Compound & Method & Transition-state Ru–O bond length for the bond being broken [Å] & Modulus of the imaginary harmonic frequency of the transition structure on a rigid slab [cm^-1] & net QTAIM charge on the adsorbate in the transition state [e] & ZPE(TS) − ZPE(reactant state) [eV] \\
\hline
the reaction RuO3(OH)* → RuO3* + OH* on Ru(10-15) & rev-vdW-DF2 & 2.69 & 177 & -1.96 & -0.04 \\